Within r2SCAN meta-GGA, Au3CaMg2 (space group P4/mmm, No. 123) is found to have a second-order elastic constant C33 of 133.4 GPa, a second-order elastic constant C44 of 38.25 GPa, a νH of 0.304, an isotropic aggregate VP of 3.560 km/s, a vt (polycrystal) of 1.890 km/s and a Debye temperature (elastic) of 234.0 K.
Within PBEsol+DMFT, Ir-site Rh (Rh_{Ir}) in CuGe2IrLa (space group I-4m2, No. 119) (1 in 5) is found to have a maximum long-time d-shell magnetic moment in the paramagnetic phase of 0.121 Bohr magnetons and a largest instantaneous d-shell moment m_inst of 1.164 Bohr magnetons.